DFT results

At the harmonic transition-state theory on RPBE//rev-vdW-DF2 level, the reaction NiCp2* → Ni(cyclo[CCHCHCHCH])(Cp)* + H* on Ni/Si-terminated NiSi(111) precovered with 3.9 I per nm² (1.54 nm² cell) (remark: may be too fast, as any rise to the separated fragments isn't counted; the reactant is unbound in this method, so this means little) shows a log10 of the forward rate constant in s⁻¹ (200 °C) of 3.9, a log10 of the forward rate constant in s⁻¹ (300 °C) of 5.7 and a log10 of the forward rate constant in s⁻¹ (400 °C) of 6.9. According to PBEsol ΔSCF on r2SCAN+rVV10 geometries, an O atom (bonded to H and C, and to La of the surface; accepting 2 H bonds from O, donating an H bond to O) of intact adsorbed iPrOH on hydroxylated h-La₂O₃(0001) with 10.0 OH nm⁻² (coverage 0.83 per nm²) (remark: not checked against measurements; one of several forms of this termination; the surface is metastable, as it has a lower form; a little less sure, as it converged slowly) has a core-level O 1s binding-energy shift (relative to O bonded to H and C in gaseous iPrOH) of -2.69 eV.